formula	space group	case	method	remark	ω_max(Γ) [cm-1]
Al5 Co1 La1	P4/mmm, No. 123	-	DFT-HSE06	without LO-TO splitting	389
Hg2 Se1 Te1	R3m, No. 160	-	r²SCAN+rVV10	without LO-TO splitting	128
Cd1 S2 Se2 Zn3	Amm2, No. 38	-	DFT (LDA)	without LO-TO splitting	311
Ag3 Br3 Fr2 I2	C2/m, No. 12	-	PET-MAD-S 1.6 (machine-learned potential)	without LO-TO splitting	145
F2 Nb1 O8 Ta1 Zr2	P2, No. 3	under biaxial strain of +0.75% in the (001) plane	DFT-r2SCAN	without LO-TO splitting	907
Ag2 S3 Si1	Cc, No. 9	at 8 GPa	DFT-PBEsol	without LO-TO splitting	601
BaSrCa2O2S2	P3m1	on the lattice of BaSrCd2O2S2	DFT-PBEsol	without LO-TO splitting	586
TiVMo2O6	R3	+3.6% biaxial strain in the (0001) plane	DFT-r2SCAN	doubtful: the cells may be in different spin or electronic states, so their differences needn't come from the stated change; without LO-TO splitting	574
γ′-tetracobalt nitride	-	[111] axis strained by +2%, remaining dimensions unchanged	DFT-PBEsol	without LO-TO splitting	632
211 MAX phase vanadium aluminium carbide	-	+3% uniaxial strain parallel to [1-100]	DFT-r2SCAN	without LO-TO splitting	703
yttrium monoaluminate perovskite	-	-	r²SCAN+D3(BJ)	without LO-TO splitting	748
As1 Au1 Si1	R3m, No. 160	-3% uniaxial strain parallel to [11-20]	DFT-r2SCAN	without LO-TO splitting	491
delta′-niobium(III) nitride	P6_3/mmc, No. 194	-	DFT-r2SCAN	without LO-TO splitting	664
Al1 Ca2 Na1 S4	I-42m, No. 121	-	MACE-MPA-0 (machine-learned potential)	without LO-TO splitting	414
Br1 Ga1 H1	Immm, No. 71	-	DFT-PBEsol	without LO-TO splitting	4170
Ba2AlNbO6	P4/mmm	-	MACE-MPA-0 (machine-learned potential)	without LO-TO splitting	631
Zr3Pd4As4	I-42m	on the lattice of Zr3Pd4Sb4	PET-OMAD-S (machine-learned potential)	without LO-TO splitting	185
chalcopyrite silver aluminium diselenide	-	-1% uniaxial strain parallel to [100]	DFT-r2SCAN	without LO-TO splitting	360
SbSBr (antimony sulfide bromide)	C2/m, No. 12	at 8 GPa	r²SCAN+D3(BJ)	without LO-TO splitting	344
V2STe3	P-3m1	-	r²SCAN+rVV10	without LO-TO splitting	330
Cu1 Pt1 Sb2	P-3m1, No. 164	-	DFT-PBEsol	without LO-TO splitting	217
CdHgZn2Se4	P3m1	-	PET-OMAD-S (machine-learned potential)	without LO-TO splitting	223
RhSb	P63/mmc	-	DFT-PBEsol	without LO-TO splitting	243
Mg3 O5 Zn2	C2/m, No. 12	-	DFT-HSE06	without LO-TO splitting	578